Simulation summary

When a phosphorus substitutional on oxygen (3-fold site) in Bi₁₂SnO₂₀ (space group I23) (1 of 20 replaced) is calculated with HSE06 hybrid DFT, the computed gap between the highest occupied and lowest unoccupied levels is 1.362 eV, the net magnetic moment of the simulation cell (spin only) is 1 μ_B and the largest single-site spin moment (m_max) is 0.582 μ_B.
We ran DFT (PBEsol) on a neutral rhodium antisite on the germanium site (5-fold site) in La₂Rh₄ZnGe₃ (space group P-4m2) (30 atoms per supercell, pure elements as reference) and found that its E_f is 2.07 eV.
We ran r2SCAN meta-GGA on a (0001)-oriented film of Hf₂Se (approx. thickness 12 Å, Zr instead of the outermost Hf) and found that its electronic density of states near the Fermi level (within about 0.2 eV) is 1.215 states/eV per atom.
Experimentally, Ga (Cmce) has a work function of 4.2 eV (metallic). When the (010) surface of Ga (space group Cmcm) (16.0 Å film) is calculated with TM, the E_vac − EF is 4.39 eV.